Calculated properties

| Crystal | Space group | Case | Theory | Result |
|---|---|---|---|---|
| NbRh5 | Cmmm | - | MS1 | density of states within about 0.2 eV of the Fermi level 0.685 states/eV per atom |
| BSe | R-3m | +1.6% biaxial strain in the (0001) plane, other dimensions held | r2SCAN+D3(BJ) | lowest optical phonon at the zone centre (negative if imaginary) 131.7 cm⁻¹ |
| RbGaGeBr6 | #149 | - | SCAN+rVV10 | formation energy -1.16 eV per atom |
| Sr4GeS5 | I4 | at 1 GPa | PET-OMat-S (machine-learned potential) | lowest optical phonon at the zone centre (negative if imaginary) 30.76 cm⁻¹ |